DFT results

wurtzite GaN [P63mc], P on N's site, charge +1, spin 1/2, about C1 symmetry, nucleus: Ga with 4 N at 1.92 to 1.97 Å, 4.98 Å from the atom with the most spin
functional: DD-PBE0 on HSE06 geometries
remark: the isotropic part lacks core polarization
isotropic ⁶⁹Ga hyperfine coupling a: -25.2 MHz
axial ⁶⁹Ga hyperfine coupling b (A∥ = a + 2b): 4.41 MHz